DFT results

Compound, Space group, Case, Theory, Result
Sr2AsF, R-3m, -, HSE06, calculated smallest direct gap 1.727 eV
In2Ga2Te3S, Cmmm, -, r²SCAN, relative energy vs. Fmm2 ordering 0.501 meV/atom
zinc-blende ZnO, -, under +3.38% shear between [110] and [001], PBEsol, avg. NN distance rNN 1.970 angstrom; min. O–1NN distance 1.970 angstrom; longest O–X distance (X = first-shell neighbor) 1.972 angstrom
C6H18Br2N2Pd, C2/m, with the lattice vectors of C6H18Cl2N2Pd, TASK, calculated smallest direct gap 2.468 eV